Simulation summary

compound & space group & case & method & remark & result \\
\hline
intermediate in the aqueous cleavage of the Si-C bond of Si(CH3)(OH)2-CH3 (a cluster model of a low-k organosilicate) by water & - & 3 further explicit waters, in pure water, dissociative path; at this point: with the bond broken and nothing in its place & B3LYP-D4/C-PCM & - & Si-C distance (bond to the leaving group) 3.249 Å \\
Ge impurity at the bcc-Mo Σ13(510)[001] STGB & - & Mo-site substitution at the site of greatest compression, GB area per solute 0.76 nm² & DFT (r2SCAN) & this method missed its lab check & segregation energy from a substitutional site in bulk Mo (negative if bound) -0.55 eV \\
Cl on O's site in amorphous In-Ga-Zn oxide (In:Ga:Zn = 5:1:3) & - & at an O site originally bonded to Zn at 2.10 Å, In at 2.10 Å, In at 2.12 Å, In at 2.33 Å & hybrid DFT (HSE06) & a learned potential made the glass; not checked against measurements; one site in one model; includes a lasting rearrangement of the glass & Fermi level, counted upwards from the conduction band minimum, at which the ion takes two electrons and parts into a neutral O vacancy and a distant ion (charge +1) 0.95 eV \\
clean Nb(110) & - & ordered monolayer of the carboxylic acid C19H38O2 (R-COOH → RCOO* + ½ H2, R = octadecyl), 4.34 molecules/nm², 1 per cell & rev-vdW-DF2 & this kind of calculation missed its lab check; such changes were mostly too negative; a carboxylate has bent over, and binds through its carbon too & change in work function on coating -1.24 eV \\
Si(111) with one Br bonded to every outermost Si atom & - & etch step F(g) → F (on the site's own Si), with none of the surface's bonds parted (the first reaction of F• near the Si-Si back bond of (*Si)3SiBr), 1.15 nm² slab cell & r²SCAN+rVV10 & its electronic state is in doubt & zero-point correction to the reaction energy (from the separated reactants to the product) 0.05 eV \\
hydroxylated hexagonal La2O3(0001), with 10.0 OH per nm² & - & reaction OH* + aniline → NHPh* + H2O (surface group's replacement), 1.20 nm² cell & HSE06-D3(BJ)//r²SCAN+rVV10 & not checked against measurements; a higher saddle may lie on the way; the barrier may be largely the molecule's release from another site; the product isn't quite the equation's; the saddle covers only part of the step; the saddle may be that of another motion & transition-state energy (relative to the separated reactants) -0.21 eV; reverse barrier (from the adsorbed products) 0.20 eV \\
hexagonal Ti₂AlC & P6₃/mmc & Sbᵢ & optB86b-vdW on r²SCAN geometries & not checked against measurements; it pushes an atom of Al off its site & solution energy (against bulk Sb) -0.04 eV \\
Zr(NEtMe)4 adsorbed on bare Ti(0001) & - & coverage 0.64 per nm², intact & r²SCAN+rVV10 & may include a change of the slab's magnetic state; the slab's magnetism is unchecked; the slab's magnetism is probably much exaggerated; at best metastable, as a reacted form is lower in r2SCAN+rVV10 & work function change on adsorption -1.42 eV; magnitude of the adsorbate's Hirshfeld spin moment 0.92 μB \\
NbOI₂-type TaOI₂ monolayer & - & with the ferroelectric distortion removed, cell fully relaxed & r²SCAN+rVV10 & not checked against measurements; it has no polar well & energy relative to the polar form 0.0 meV per 8-atom cell \\
SiO₂/4H-SiC (polar faces) & - & Si atom (bonded to 3 C at 1.84 to 1.85 Å; 2.2 Å from the defect's centre; 1.2 Å into the 4H-SiC from the interface at the Si face (0001) of 4H-SiC) at an O vacancy with added F (charge 0; spin moment 1 μB; 1.0 Å into the amorphous SiO2 from the interface at the Si face (0001) of 4H-SiC) in a stack & PBEsol ΔSCF on HSE06 geometries & atoms' shifts narrowly missed their lab check; one small model of the interface; the frozen core made Si's shifts 12% too large in test molecules & initial-state part of the Si 2p shift (relative to the same atom without the defect) -0.09 eV; final-state (screening) part of the Si 2p shift (relative to the same atom without the defect) -0.55 eV \\
Si–O scission by H₂F₃⁻(aq) in Si(OH)₃-OPO(OH)₂ (PSG cluster model) & - & 3 extra explicit H2O, [etchant] = 1 M, associative pathway & ωB97M-V/C-PCM//B3LYP-D4 & this method missed its lab check & Gibbs energy barrier at 25 °C (largest rise from the reactants or any minimum reached first) 41.2 kJ/mol; log10 of the Eyring rate per bond in s⁻¹ (25 °C, 1 mol/L of etchant) 5.6 \\
hydroxylated α-Al₂O₃(0001) with a bridging OH density of 15.3 nm⁻² & - & band of the rock of CH3 bonded to Si (mixed with the bend of OH bonded to two Al; the highest in wavenumber of 3 such; 3 modes per cell) at the reacting site before the step O-SiMe3* + ZnEt2 → O-ZnEt* + SiMe3Et (earlier: SiMe3(NMe2) binds at O-H and loses NMe2 as HNMe2), 1.4 nm² per periodic cell & r²SCAN+rVV10 & not checked against measurements & infrared intensity (per cell, field normal to the surface) 8.4 km/mol \\
polar orthorhombic (Pca21) Hf0.5Zr0.5O2 with La on 12.5% of the cation sites and F on 6.25% of the anion sites & - & stress-free, one quasi-random Hf14Zr14La4O60F4 cell, single domain, axis 1 the long one and 3 along the polarization as counted from fluorite & DFT-LDA & not checked against measurements & elastic constant C11 344 GPa; elastic constant C22 362 GPa; elastic constant C33 372 GPa; elastic constant C23 145 GPa; elastic constant C13 131 GPa; elastic constant C12 146 GPa \\
β-Si₃N₄ & - & Ag(Si), charge +1, spin 2, about Cs symmetry, nucleus: N with 2 Si at 1.76 Å and 1 Ag at 2.03 Å, with the most spin & PBEsol on HSE06 geometries & the ground state is unsure & isotropic ¹⁴N hyperfine coupling a 10.9 MHz; axial ¹⁴N hyperfine coupling b (A∥ = a + 2b) 4.08 MHz; quadrupole coupling eQVzz/h of ¹⁴N 0.78 MHz; net spin on the atom (in its Voronoi cell) 0.749 electrons \\
free-standing (001) slab of antipolar orthorhombic (Pbca) HfO₂ with 6 cation layers & - & 10.0 × 5.2 × 5.0 Å indexing cell, bare, 1 Hf replaced by Al and 1 H in interstitial sites per 52 Å² cell, dopants in the top cation layer & PBEsol on r²SCAN+rVV10 geometries & not checked against measurements & solution energy (taking up corundum and H2O and giving off monoclinic HfO2) -0.947 eV per Al; change on doping in the vacuum-level step (face near the dopants minus far face) -0.93 eV \\
amorphous Ga-Zn oxide (Ga:Zn = 1:1) & - & Ga atom (with a share of the trapped electrons; neighbours O at 1.85, 1.96 and 2.06 Å; nearest metal Ga at 2.49 Å; 1.22 Å from the defect) at an O vacancy (charge 0; the missing O was bonded to 2 Ga and 2 Zn; nearest metals Ga at 1.2 Å, Ga at 1.6 Å, Zn at 2.4 Å, Zn at 2.4 Å and Zn at 3.4 Å) & DFT (r2SCAN) & such values missed their lab check; a learned potential made the glass; the sign means little, as η is near 1 & quadrupole coupling C_Q of ⁷¹Ga 23.7 MHz; field-gradient asymmetry η 0.97 \\
hexagonal Ti₅Si₃ & P6₃/mcm & vacancy-mediated Si self-diffusion jump, hop length 3.97 Å, hop vector (0.39, 0.61, 0) in units of the lattice vectors a, b, c & PBEsol + a wind-force scattering model & the same calculation in r2SCAN missed its lab check; may be far off, as the crystal has few carriers; not relaxed in its magnetic state; another atom leaves its site on the way; its sign is often wrong in transition metals & electron-wind coefficient K, the wind's effective charge times the resistivity (negative if pushed along the electron flow) (current along the jump) 282 μΩ cm \\
MgZnSe2 & P-4m2 & B on Zn's site, an ordered alloy & DD-RSH-CAM & - & distance from the B atom to its nearest neighbour, Se (charge +1) 2.11 Å; displacement of the B atom from the lattice site (charge +1) 0.00 Å; distance from the B atom to its nearest neighbour, Se (charge -1) 2.18 Å; displacement of the B atom from the lattice site (charge -1) 1.51 Å \\
reaction TiCpCl3(g) + 4 SiH2Cl2(g) → TiSi2(s) + CpH(g) + 2 SiCl2(g) + 7 HCl(g) & - & - & ωB97M-V with measured sublimation enthalpies and rev-vdW-DF2's formation energy of the solid & this method missed its lab check & reaction enthalpy at 298 K 8.06 eV \\
amorphous 3:2:1 indium-gallium-zinc oxide & - & O atom (bonded to 3 In and 1 Zn; 3.64 Å from the defect) at an O vacancy with one H 2.8 Å away (charge -1; as H on metal; the missing O was bonded to 4 In; the metals nearest to the vacant site are In at 1.7 Å, In at 2.0 Å, In at 2.2 Å, In at 2.4 Å and Ga at 3.4 Å) & HSE06 on r²SCAN geometries & such values missed their lab check; a learned potential made the glass; it may ionize in a larger cell; metals trap two of the electrons, and in HSE06 such forms are almost never as stable as charge +1 & quadrupole coupling C_Q of ¹⁷O 3.52 MHz \\
amorphous 4:1:1 indium-gallium-zinc oxide & - & In atom (bonded to 6 O; 2.97 Å from the defect) (the lower in shift of 2 such) at interstitial H (charge -1; as a hydroxyl; nearest metals Zn at 2.4 Å, In at 2.5 Å, Zn at 2.7 Å, In at 2.8 Å and In at 3.0 Å) & DFT (r2SCAN) & not checked against measurements; a learned potential made the glass; it may ionize in a larger cell; metals trap two of the electrons, and in HSE06 such forms are almost never as stable as charge +1; without the cell's charged background, about 0.2 eV higher per unit of positive charge; with the core hole its sign may differ & initial-state In 1s binding-energy shift (relative to its element's mean in the defect-free film) -0.29 eV; initial-state In 1s binding-energy shift (relative to the same atom without the defect) 0.23 eV \\
a-Al₂O₃/a-InGaZnO₄ stack & - & O vacancy with added Cl (charge +1; 2.1 Å into the amorphous Al2O3 from the interface; nearest its centre are Cl at 0.0 Å, Al at 2.2 Å and In at 2.6 Å) in a stack & PBEsol on HSE06 geometries & atoms' shifts narrowly missed their lab check; one small model of the interface; includes a wider rearrangement of the stack & initial-state Al 2p binding-energy shift caused by the defect (one atom 2.2 Å from the defect's centre) 0.79 eV; initial-state In 3d binding-energy shift caused by the defect (one atom 2.6 Å from the defect's centre) 0.78 eV; initial-state O 1s binding-energy shift caused by the defect (one atom 2.7 Å from the defect's centre) 0.45 eV; initial-state Al 2p binding-energy shift caused by the defect (one atom 2.7 Å from the defect's centre) 0.57 eV; initial-state O 1s binding-energy shift caused by the defect (one atom 2.8 Å from the defect's centre) 0.38 eV; initial-state O 1s binding-energy shift caused by the defect (one atom 2.9 Å from the defect's centre, the lower in value of 2 sorts there) 0.21 eV \\
H interstitial near the interface of pseudomorphic Al₀.₅Ga₀.₅N with GaN(0001) & - & 2.6 Å into the Al0.5Ga0.5N from interface 2, the N face, (000-1), of GaN against Al0.5Ga0.5N, bonded to 1 Ga + 1 N at charge +1, bonded to 1 Al + 2 Ga at charge -1 & TASK & one site in one model; shallow levels aren't counted & stable charge with the Fermi level at the VBM of GaN 1 e; stable charge with the Fermi level at the CBM of GaN -1 e \\
the product complex of the gas-phase ligand exchange Sn(CH3)2Cl2 + Al(CH3)3 → Sn(CH3)3Cl + Al(CH3)2Cl & - & singlet & ωB97M-V//ωB97X-D3(BJ) & not checked against measurements & enthalpy at 298 K relative to the separated reactants -130.3 kJ/mol \\